First-principles data

crystal & case & functional & remark & result \\
\hline
H abstraction from adsorbed AlH$_{3}$(N(CH$_{3}$)$_{3}$) to give adsorbed AlH$_{2}$(N(CH$_{3}$)$_{3}$) and adsorbed H on Mo(110) with 14.3 Al nm⁻² preadsorbed & simulation cell of 1.12 nm² in the surface plane & rev-vdW-DF2 & - & transition-state Al–H bond length for the bond being broken 2.64 Å; abs(ν$_{imag}$) at the TS, rigid slab 78 1/cm; zero-point vibrational energy correction to the forward reaction barrier -0.06 eV \\
bond scission in AlH(CH$_{3}$)$_{2}$* forming Al(CH$_{3}$)$_{2}$* + H* on Al-terminated θ-CuAl$_{2}$(001) after preadsorption of 9.6 Cl atoms nm⁻² & simulation cell of 1.46 nm² in the surface plane & rev-vdW-DF2 & the layer has a lower arrangement that the search missed; the surface itself rearranges; the layer rearranges into a higher form than its reference, and a lower one may exist; may include a further rebuilding of the surface & transition-state Al–H bond length for the bond being broken 2.16 Å; abs(ν$_{imag}$) at the TS, rigid slab 67 1/cm; net adsorbate charge at the transition state from Bader analysis 0.15 e; zero-point vibrational energy correction to the forward reaction barrier -0.02 eV \\